hexagonal close-packed Mg by LDA => lowest optical phonon frequency at Γ (imaginary shown as negative) 136.8 1/cm
hcp Pd (space group P63/mmc) by PBEsol => lowest optical phonon frequency at Γ (imaginary shown as negative) 71.88 1/cm